* CdHgSTe in P3m1, uniaxial [0001] strain of -0.5%: GGA-PBE cell length a 4.465 Å, lattice parameter c 7.249 Å, volumetric mass density 6.272 g/cm^3, mean nearest-neighbor separation 2.645 Å, minimum first-shell distance around Cd 2.547 Å, longest Cd bond length in the first coordination shell 2.802 Å